| compound | system | functional | remark | leading-edge position of the O K-edge XAS at σ_abs = 0.25 Mb [eV] | O K-edge XAS centroid (528–548 eV) [eV] | O K-edge XAS peak position (1st of 2 peaks) [eV] | absorption peak position E_peak at the O K edge (peak 2 of 2) [eV] |
|---|---|---|---|---|---|---|---|
| amorphous form of InGaZnO₄ | O atom (neighbours Ga at 1.83 Å (which has 4 O), Ga at 1.87 Å (4 O), In at 2.17 Å (6 O)), defect-free, quenched sample 7, 1 eV broadening, energy scale calibrated to ZnO's measured peak | r²SCAN with a full core hole | such values missed their lab check; a learned potential made the glass | 532.39 | 538.81 | 534.9 | 545.5 |